Calculations on an atomically thin sheet of 4H-tin(IV) sulfide (1L) with HSE06@PBE yield an IP of 7.32 eV. As measured, SnS2 (P-3m1) has an ionisation energy of 6.54 eV.